Compound & Space group & Case & Theory & Result \\
\hline
Y3ScCu4 & Im-3m & -1% biaxial strain in the (111) plane & DFT (r2SCAN) & N(E) within ~0.2 eV of E$_{F}$ 0.589 states/eV per atom; strain energy 1.769 meV per atom; ⟨σ$_{∥}$⟩ (tension positive) -1.453 GPa \\
InGa7Se8 & P3m1 & - & optB88-vdW & calculated energy gap 0.52 eV \\